compound  case  method  remark  difference in vacuum energy level, positively poled face minus negatively poled face [eV]
substrate-free ZrO$_2$ film with a thickness of 6 cation layers, cut parallel to the (001) plane of the polar Pca21 crystal  polar axis [001], adsorbed species: NH$_2$⁻ (positive face) and H⁺ (negative face), 1 each per 27 Å²  r2SCAN on r2SCAN+rVV10 geometries  not checked against measurements; sensitive to the arrangement of H  -1.35